r²SCAN+rVV10 predicts that the etch step (*O)Si(CH3)3 + COF2(g) → (*O)SiF(CH3)2 + CH3(COF)(g) (COF2 replacing CH3) on α-cristobalite SiO2(101) with 2.4 OSiMe3 and 2.4 OH per nm² (1.63 nm² cell) (remark: not checked against measurements) has an adsorption energy before reaction (negative if bound) of -0.36 eV, a ΔE (separated reactants → separated products) of -1.93 eV, a reaction energy from the separated reactants to the separated products, at the best site found of -2.22 eV and a final-state energy before desorption, relative to the separated reactants of -2.55 eV.
rev-vdW-DF2//r²SCAN+rVV10 gives the ligand transfer F* + HCl → Cl* + HF, which hands Cl to a top La atom (originally bonded to 9 F) on (0001) LaF3 (1.33 nm² cell) (remark: not checked against measurements) an adsorption energy before reaction (negative if bound) of -0.48 eV, a ΔE (separated reactants → separated products) of -0.11 eV, a final-state energy before desorption, relative to the separated reactants of -0.57 eV and an E_des of the gaseous product of 0.47 eV.
RPBE//r²SCAN+rVV10 predicts that the etch step CH3Cl(g) → CH3 (on 1 Pt) + Cl (on 3 Pt) (CH3Cl breaking its C-Cl bond) on bare Pt(111) (1.07 nm² cell) (remark: not checked against measurements; its electronic state is in doubt) has an adsorption energy before reaction (negative if bound) of 0.21 eV and an energy of the product relative to the separated reactants of -0.20 eV.
rev-vdW-DF2//r²SCAN+rVV10 predicts that the etch step (*Ge)2(*GeH)GeF + HF(g) → (*Ge)2GeF2 + *GeH2 (HF breaking the Ge-Ge dimer bond) on H-terminated Ge(100)-(2×1) (one H per dimer atom) (1.28 nm² cell) (remark: not checked against measurements) has a reactant adsorption energy (negative if bound) of -0.44 eV and an energy change on forming the product from the separated reactants of -0.54 eV.
rev-vdW-DF2//r²SCAN+rVV10 gives the etch step (*N)SiF3 + CHF3(g) → *N(CHF2) + SiF4(g) (CHF3 breaking the last Si-N back bond; once the site has reacted with 2 HF) on (0001) face of beta-Si3N4 bearing 6.0 fluorine atoms and 6.0 NH per square nanometer (1.50 nm² cell) (remark: not checked against measurements) an adsorption energy before reaction (negative if bound) of -0.29 eV, a ΔE (separated reactants → separated products) of -0.46 eV, a reaction energy from the separated reactants to the separated products, at the best site found of -0.68 eV and a final-state energy before desorption, relative to the separated reactants of -0.70 eV.
HSE06-D3(BJ)//r²SCAN+rVV10 gives the reaction Ge2H6(g) → Ge2H5* + H* (dissociative adsorption) at two neighbouring top atoms (bare Si and bare Si) on Si(111) surface with its remaining dangling bonds terminated by H (1.15 nm² cell) (remark: not checked against measurements) an adsorption energy before reaction (negative if bound) of -0.54 eV and an E(product) − E(separated reactants) of -2.95 eV.
rev-vdW-DF2//r²SCAN+rVV10 gives the reaction O-Zr(NMe2)3* + O3 → O-Zr(NMe2)2(NMeCH2-OOOH)* (oxidant's insertion; following O-H* + Zr(NMe2)4 → O-Zr(NMe2)3* + HNMe2; the grafted Zr is bonded to two O of the surface) on hydroxylated monoclinic ZrO2(-111), with 4.5 bridging OH per nm² (1.33 nm² cell) (remark: not checked against measurements; an electron probably moves on adsorption; the surface has already gained unpaired spins) an adsorption energy before reaction (negative if bound) of -1.46 eV.
RPBE//r²SCAN+rVV10 predicts that the ligand transfer Cl* + Zn(C2H5)2 → C2H5* + ZnCl(C2H5), which hands C2H5 to a top Co atom (originally bonded to 5 Cl) on (10-14) CoCl2 (1.49 nm² cell) (remark: not checked against measurements) has an adsorption energy before reaction (negative if bound) of 0.36 eV and an energy change of reaction at infinite separation of reactants and products, using the lowest-energy form of the surface found of -0.04 eV.
r²SCAN+rVV10 gives the reaction AsH3(g) → AsH2* + H* (dissociative adsorption) at the two atoms of one dimer (bare Ge and bare Ge) on clean Si0.5Ge0.5(001)-(2×1) with a_in-plane = a_Si (ε = −2.0%) (2.36 nm² cell) (remark: not checked against measurements; one random arrangement of the alloy) an adsorption energy before reaction (negative if bound) of -0.86 eV and an E(product) − E(separated reactants) of -1.75 eV.
rev-vdW-DF2//r²SCAN+rVV10 gives the reaction SiH4(g) + Cl* → H* + SiH3Cl(g) (exchange with a surface group; the two bonds swap partners) at a surface Si atom on Cl-terminated Si(001)-(2×1) with a subsurface P neighbour (one atom, just below the reaction site) (2.36 nm² cell) (remark: not checked against measurements) an adsorption energy before reaction (negative if bound) of -0.13 eV, an energy of the separated products relative to the separated reactants of 0.02 eV and a product-complex energy relative to the separated reactants (products adsorbed, not yet desorbed) of 0.23 eV.
rev-vdW-DF2//r²SCAN+rVV10 predicts that the reaction O-H* + SiMe3(OMe) → O-SiMe3* + MeOH (first ligand exchange) on hydroxylated HfO2 (monoclinic) (-111), 2.3 terminal + 2.3 bridging OH/nm^2 (1.31 nm² cell) (remark: not checked against measurements) has an adsorption energy before reaction (negative if bound) of -1.10 eV, an energy of the separated products relative to the separated reactants of 0.07 eV, a reaction energy at the most stable site found, from separated reactants to separated products of -0.43 eV, a product-complex energy relative to the separated reactants (products adsorbed, not yet desorbed) of -0.91 eV and a product desorption energy of 0.98 eV.
RPBE//r²SCAN+rVV10 predicts that the ligand transfer F* + SiCl4 → Cl* + SiFCl3, which hands Cl to a top Zr atom (originally bonded to 6 F) on (-111) surface of β-ZrF4 (1.80 nm² cell) (remark: not checked against measurements) has an adsorption energy before reaction (negative if bound) of 0.45 eV, a ΔE (separated reactants → separated products) of -0.11 eV, a final-state energy before desorption, relative to the separated reactants of 0.23 eV and an E_des of the gaseous product of -0.34 eV.
ωB97M-V//r²SCAN+rVV10 gives the ligand transfer F* + HCl → Cl* + HF, which hands Cl to a top In atom (originally bonded to 3 O and 3 F) on surface-fluorinated bixbyite In2O3(111) (F coverage: 3.4 atoms/nm²) (1.78 nm² cell) (remark: not checked against measurements) an adsorption energy before reaction (negative if bound) of -0.20 eV, a ΔE (separated reactants → separated products) of -0.43 eV, a final-state energy before desorption, relative to the separated reactants of -1.43 eV and an E_des of the gaseous product of 1.00 eV.
RPBE//r²SCAN+rVV10 predicts that the ligand transfer F* + SiCl4 → Cl* + SiFCl3, which hands Cl to a top Al atom (originally bonded to 2 O and 2 F) on fluorinated α-Al2O3(0001) with 10.2 F/nm² (1.37 nm² cell) (remark: not checked against measurements; the starting site has a lower form) has an adsorption energy before reaction (negative if bound) of 0.46 eV, a ΔE (separated reactants → separated products) of -0.21 eV, a final-state energy before desorption, relative to the separated reactants of 0.12 eV and an E_des of the gaseous product of -0.33 eV.
rev-vdW-DF2//r²SCAN+rVV10 gives the reaction GeH4(g) → GeH3* + H* (dissociative adsorption; GeH3 goes to the C atom and H to the Si atom) at an atom of a step's edge and a top atom bonded to it (bare Si and bare C) on otherwise H-covered 4H-SiC(000-1) with bilayer steps (2.62 nm² cell) (remark: not checked against measurements) an adsorption energy before reaction (negative if bound) of -0.34 eV and an E(product) − E(separated reactants) of -2.74 eV.
RPBE//r²SCAN+rVV10 gives the reaction O-H* + ZnEt2 → O-ZnEt* + C2H6 (first ligand exchange) on amorphous InGaZnO4 with 6.9×10¹⁴ OH/cm² (1.16 nm² cell) (remark: not checked against measurements; one patch of a glass that a learned potential made) an adsorption energy before reaction (negative if bound) of 0.47 eV, an energy of the separated products relative to the separated reactants of -0.87 eV, a reaction energy at the most stable site found, from separated reactants to separated products of -1.17 eV, a product-complex energy relative to the separated reactants (products adsorbed, not yet desorbed) of -0.62 eV and a product desorption energy of -0.25 eV.
rev-vdW-DF2//r²SCAN+rVV10 predicts that the reaction Si2H6(g) → SiH3* + SiH3* (dissociative adsorption) at the two atoms of one dimer (bare Si and bare Si) on Si(001) 2×1 surface, H-terminated away from the reaction site, with one As atom in the nearest top-layer site of the same kind not bonded to the reaction site (no H on As, 2.36 nm² cell) (remark: not checked against measurements) has an adsorption energy before reaction (negative if bound) of -0.44 eV and an E(product) − E(separated reactants) of -2.51 eV.
r²SCAN+rVV10 predicts that the reaction CH3(g) + H* → CH4(g) (abstraction by a radical) at a surface Al atom on H-covered AlN(0001) surface (H on three top atoms in four, 1.00 nm² cell) (remark: not checked against measurements) has an adsorption energy before reaction (negative if bound) of -1.07 eV, an energy of the separated products relative to the separated reactants of -0.96 eV, a product-complex energy relative to the separated reactants (products adsorbed, not yet desorbed) of -1.55 eV and a product desorption energy of 0.59 eV.
rev-vdW-DF2//r²SCAN+rVV10 predicts that the ligand transfer O* + CCl4 → O-CCl3* + Cl*, which hands Cl to a top Zn atom (originally bonded to 3 O) on bare wurtzite ZnO(10-10) (1.34 nm² cell) (remark: not checked against measurements) has an adsorption energy before reaction (negative if bound) of -0.65 eV.
HSE06-D3(BJ)//r²SCAN+rVV10 gives the ligand transfer Cl* + Zn(C2H5)2 → C2H5* + ZnCl(C2H5), which hands C2H5 to a top Ni atom (originally bonded to 5 Cl) on (10-14) NiCl2 (1.44 nm² cell) (remark: not checked against measurements) an adsorption energy before reaction (negative if bound) of -0.82 eV.